1. a single Ni adatom on V(110): PBEsol nearest V neighbor distance at the minimum-energy binding site 2.28 angstrom, adatom z coordinate at its ground-state site, with the clean surface's topmost atom at z = 0 1.70 angstrom, net Bader charge at the lowest-energy adsorption site -0.59 e, adatom spin moment magnitude (Hirshfeld) at the preferred adsorption site 0.00 Bohr magnetons